MoCl5 adsorbed on a full inhibitor layer of acetylacetone (enol) (bound by Hacac → C5H7O2* + ½ H2; 2.7 per nm²) on bare W(110) slab (1.48 nm² periodic slab model) was studied in r²SCAN+rVV10 (remark: not checked against measurements; the inhibitors move aside, over an unknown barrier), where its molecular adsorption energy, E(surface + molecule) − E(surface) − E(molecule) equals -1.70 eV. Tetrakis(dimethylamido)hafnium adsorbed on a full inhibitor layer of bis(dimethylamino)dimethylsilane (bound by SiMe2(NMe2)2 + H* → SiC4H12N* + C2H7N; 1.7 per nm²) on a-HfO₂ slab with 6.7 surface OH per nm² (1.19 nm² periodic slab model) was studied in r²SCAN+rVV10 (remark: not checked against measurements; one patch of a glass that a learned potential made), where its molecular adsorption energy, E(surface + molecule) − E(surface) − E(molecule) equals -0.91 eV. Within HSE06-D3(BJ)//r²SCAN+rVV10, 2,2,6,6-tetramethyl-3,5-heptanedione (enol) adsorbed on methyl-functionalized amorphous SiO₂ (model of SiOCH) with 2.8 Si-CH₃/nm² and 1.4 OH/nm² (1.45 nm² periodic slab model) (remark: not checked against measurements; one patch of a glass that a learned potential made; the slab may have a lower form) is found to have a molecular adsorption energy, E(surface + molecule) − E(surface) − E(molecule) of -1.16 eV. H2 adsorbed on β-Si3N4(0001) with 6.0 OH and 6.0 NH per nm², carrying the product of O-H* + MoCl5 → O-MoCl4* + HCl (1.50 nm² cell) was studied in optB88-vdW//r²SCAN+rVV10 (remark: not checked against measurements; the precursor's own reaction is doubtful; the slab has a lower form), where its molecular adsorption energy, E(surface + molecule) − E(surface) − E(molecule) equals -0.04 eV.